alpha-quartz SiO2 (space group P3221), As on Si's site next to interstitial F, charge 0, atom: As with 4 O at 1.71 to 1.76 Å and 1 F at 1.77 Å, part of the defect by r2SCAN ΔSCF (remark: such values missed their lab check) => As 3d core-level shift with respect to As_Si in the +1 charge state -1.67 eV, initial-state component of the As 3d XPS chemical shift, referenced to arsenic substituting for silicon in the +1 charge state -1.63 eV, final-state component of the As 3d CLS (vs. As_Si with q = +1) -0.04 eV
gallium(III) arsenide, H_i, charge +1, atom: As with 1 H at 1.53 Å and 3 Ga at 2.47 Å, 1.5 Å from the defect by PBEsol ΔSCF on r2SCAN geometries (remark: such values missed their lab check; one k-point can split like atoms by about 0.3 eV) => ΔBE(As 3d) vs. defect-free bulk 0.78 eV